{"formula": "H interstitial in amorphous In-Si-Zn-O (In:Si:Zn = 3:1:2)", "case": "site-averaged", "xc": "HSE06 (relaxed in HSE06)", "remark": "a learned potential made the glass; not checked against measurements; some of its traps are shallow in r2SCAN, and may ionise in a larger cell", "E_rel of OH next to two trapped electrons (charge -1, hydride taken as zero) [eV]": -0.50}
{"formula": "H interstitial in amorphous In-Sn-Zn-O (In:Sn:Zn = 3:1:2)", "case": "site-averaged", "xc": "HSE06 (relaxed in HSE06)", "remark": "a learned potential made the glass; not checked against measurements; some of its traps are shallow in r2SCAN, and may ionise in a larger cell", "E_rel of OH next to two trapped electrons (charge -1, hydride taken as zero) [eV]": -0.63}